r²SCAN gives KHBr$_2$ (P6$_3$/mmc) a static dielectric constant of 8.1.
r²SCAN predicts that BaB$_2$PbO$_6$ (R$\bar{3}$) (+2% biaxial strain in the (10-10) plane) has a static dielectric constant of 12.6.